Calculated properties

Formula; Functional; Shortest film–substrate distance [angstrom]; Interface dipole [eV]
cubic HfC(100) deposited on tetragonal PdS(001); r2SCAN+rVV10; 2.11; -1.00
cubic PrPt2(111) deposited on orthorhombic Al2TiO5(010); r2SCAN+rVV10; 2.09; -0.79